Computed values

Mg3WPd12 [P4/mmm] was studied in PBEsol, where its volume equals 14.8 Å^3/atom. tetragonal EuAgAl3 [I4mm] was studied in PBEsol, where its volume equals 20.3 Å^3/atom. hexagonal Ag2PbSiO4 [P-6m2] was studied in PET-OMat-S (machine-learned potential), where its volume equals 16.2 Å^3/atom. Within PBEsol+D3, MgZnO2 [R-3m] is found to have a volume of 9.4 Å^3/atom.